DFT results

C15 NaPt2 (space group Fd-3m), at 2.5 GPa by PBE => bulk modulus 137 GPa